Calculated properties

Crystal & Symmetry & System & Method & Remark & Result \\
\hline
GaTa5O14 & P2/c & no spin & r²SCAN & - & average volume per atom 12 A^3/atom \\
Bi2CdO2F4 & I4mm, #107 & - & r2SCAN+rVV10 & - & average volume per atom 15 A^3/atom \\
KNdF4(0 0 1) surface & Pnma, #62 & - & r²SCAN & 4f levels left out & ionisation energy 6.9 eV \\
Ta5C3 & R-3m & - & r²SCAN & - & ρ_calc 14.88 g/cm³; energy relative to competing phases 4 meV/atom; cohesive energy 8.53 eV per atom; density of states at the Fermi energy 0.36 per eV per atom \\